Calculated properties

| formula | space group | theory | majority-minus-minority spin polarisation of the current [%] | smallest unscreened plasma frequency for any polarisation direction [eV] | largest plasma energy ħω_p along any direction [eV] | ρ_0λ [10⁻¹⁶ Ω m²] | product of bulk resistivity and mean free path along the most favourable axis [10⁻¹⁶ Ω m²] | resistivity–mean free path product along the least favorable axis [10⁻¹⁶ Ω m²] |
|---|---|---|---|---|---|---|---|---|
| Be₂CuIr | Fm3̄m, cubic | r²SCAN | 0.0 | 7.72 | 7.72 | 8.0 | 8.0 | 8.0 |